First-principles data

Li₂CdSnBr₆ [R3]; r²SCAN+rVV10; enthalpy of formation: -1.2 eV atom⁻¹